Task: estimate the HSE06-D3(BJ)//r2SCAN+rVV10 result for the reaction MoCl5 → MoCl4* + Cl* at a full inhibitor layer of aniline (bound by aniline + OH* → C6H6N* + H2O; 4.6 per nm²) on hydroxylated m-HfO2(-111) (2.3 terminal OH/nm², 2.3 bridging OH/nm²) (1.31 nm² supercell) (remark: not checked against measurements; from a constrained structure, not a true saddle).
Answer: transition-state energy relative to the separated reactants 4.99 eV, ETS − EIS, with the adsorbed state as initial state (IS) 5.65 eV and inhibitor-induced shift in transition-state energy (inhibited minus uninhibited surface, each at its best site) 8.32 eV